TPSS predicts that TiPdSi2 in P2_1/m, monoclinic ((100) biaxial strain, ε∥ = +2.4%, ε⊥ = 0) has a DOS within ~0.2 eV of EF of 0.336 states/eV per atom.
DFT (PBE) gives Li2Ta2P3Cl3 in Amm2 a DOS within ~0.2 eV of EF of 0.371 states/eV per atom.